DFT results

Calculations on orthorhombic ThCuTlSe3 (Cmcm) with DD-r2SCANH with spin-orbit coupling yield a calculated band gap of 2.69 eV.

With hybrid DFT (HSE06), we obtain for NaCu2InI6 (C2) a calculated band gap of 1.85 eV.